Formula & Case & Method & Remark & Nearest surface Si distance from adsorbate C [Å] & C–H bond length in the adsorbate [Å] \\
\hline
CH3 adsorbed on Si-terminated CoSi2(111) precovered with 2.7 Me-amd per nm² & 1.49 nm² cell, Me-amd: N,N'-dimethylacetamidinate & rev-vdW-DF2 & the layer has a lower arrangement that the search missed & 1.92 & 1.10 \\